DFT results

clean C54 TiSi2(001) surface, Br atom (bonded to Ti of the surface; one of 2 alike) of reacted Br2 (split into 2 × Br (on Ti)), adsorbed at an areal density of 0.64/nm² by r2SCAN ΔSCF on r2SCAN+rVV10 geometries (remark: its lab check passed, but had no case like this; the thin slab distorts; the surface is metastable, as it has a lower form; other products may be lower) => core-level Br 3d5/2 binding energy (from the Fermi level, calibrated to one measured line) 68.44 eV
Br-terminated Si(100)-(2×1) (one Br per dimer atom), surface Br atom (bonded to In of the adsorbate; 3.0 Å above the adsorbate-free surface's top heavy atom) beside reacted InMe3 (split into C2H6BrIn (with Br from the slab, with no bond to the surface) and CH3 (on Si)), adsorbed at an areal density of 0.85/nm² by HSE06 ΔSCF on r2SCAN+rVV10 geometries (remark: its lab check passed, but had no case like this; other products may be lower) => core-level Br 3d5/2 binding energy (from the vacuum level of the adsorbate-free surface, calibrated to one measured line) 73.37 eV